Simulation summary

compound, symmetry, theory, remark, magnetization M [μ_B/atom]
Ba3Sr2BiCuTi5O18, P3m1, DFT (r2SCAN), -, 0.00
CuAsSe, Pbcn, r²SCAN+rVV10, -, 0.00
LiAlTe2, R3, r²SCAN+rVV10, -, 0.00
MgSiTe3, R-3, r²SCAN+rVV10, -, 0.00
MnN, C2, DFT (r2SCAN), -, 0.08
Tm2InSi2, P4/mbm, DFT (r2SCAN), 4f moments left out, 0.00
IrB, Cmcm, DFT (PBEsol), -, 0.00
La10Mg4Sn5O30, P-1, DFT (r2SCAN), the magnetic order is undecided, 0.00
DyLuCu2O4, R-3m, optB86b-vdW, 4f moments left out, 0.00
LiAlSiO4, Pnma, DFT (r2SCAN), -, 0.00
CaGe2S2, P-3m1, DFT (r2SCAN), -, 0.00
BiZr8Te15, C2/m, DFT (r2SCAN), -, 0.00